Q: What does ωB97M-V/SMD//B3LYP-D4 give for the first intermediate in the aqueous cleavage of the Si-P bond of SiH2(OH)-PH2 (a cluster model of phosphorus-doped silicon) by HF with H3O⁺ (3 further explicit waters, etchant at 1 mol/L, its parts already together, associative path; at this point: adduct)?
A: The Wiberg index of the scissile Si–P bond to the leaving group is 0.94, the IAO charge on the central Si atom is 1.06 e, the q_IAO(leaving P) is -0.16 e and the Wiberg bond index (WBI) for the new Si-F bond is 0.51.